DFT results

| formula | symmetry | functional | result |
|---|---|---|---|
| Ba3ScSb3 | P21/c | r²SCAN+rVV10 | EFG tensor eigenvalue V_zz for Sc 2.32 ×10²¹ V/m²; η_Q(Sc) 0.19; Sc quadrupolar coupling constant C_Q (absolute value) 12.3 MHz; position of the highest-frequency peak in the scandium NQR spectrum 2.63 MHz |
| CaMnTa2N4 | #63 | r2SCAN | EFG tensor eigenvalue V_zz for Ca 3.47 ×10²¹ V/m²; η_Q(Ca) 0.32; Ca quadrupolar coupling constant C_Q (absolute value) 3.42 MHz; position of the highest-frequency peak in the calcium NQR spectrum 0.725 MHz; EFG tensor eigenvalue V_zz for Mn -2.25 ×10²¹ V/m²; η_Q(Mn) 0.77 |